First-principles data

compound	system	functional	remark	result
non-crystalline Ga2O3	Ga atom (with a share of the trapped electrons; neighbours O at 1.92, 1.95 and 1.97 Å; H at 1.95 Å; nearest metal Ga at 2.48 Å; 1.46 Å from the defect) at an O vacancy holding one H (charge -1; as H on metal; the missing O was bonded to 3 Ga; nearest metals Ga at 1.5 Å, Ga at 1.8 Å, Ga at 2.2 Å, Ga at 3.3 Å and Ga at 3.4 Å)	HSE06 on r²SCAN geometries	such values missed their lab check; a learned potential made the glass; metals trap two of the electrons	⁷¹Ga quadrupole coupling constant (C_Q) -24.4 MHz; quadrupolar asymmetry parameter η_Q 0.44
amorphous Ga-Zn oxide (Ga:Zn = 2:1)	Ga atom (bonded to 4 O; 3.98 Å from the defect) at interstitial H (charge -1; as H on metal; nearest metals Zn at 1.6 Å, Ga at 1.8 Å, Ga at 2.9 Å, Zn at 3.1 Å and Zn at 3.2 Å)	HSE06 on r²SCAN geometries	such values missed their lab check; a learned potential made the glass; usually not the lowest form at this charge	⁷¹Ga quadrupole coupling constant (C_Q) -16.8 MHz